First-principles data

HfTa2Nb2N5 in R3m
functional: PET-OMat-S (machine-learned potential)
E_f: -1.10 eV per atom